[vdW-DF2] Ag2ThNa2Se4 [C2/m], (001) slab, thickness t = 20.8 Å: ionization potential (IP) = 4.31 eV
[r2SCAN+D3(BJ)-ATM] LuCuO2 [P63/mmc], Sr substituting for Lu, 1 in 8: substitutional energy = 3.47 eV
[HSE06] AgYSe2 [P-42_1m], (001) slab, thickness t = 12.8 Å: theoretical electronic band gap = 2.42 eV
[HSE06] MoPt4 [I4/mmm], (110) surface, 5.8 Å film: density of states within about 0.2 eV of the Fermi energy = 0.796 states/eV per atom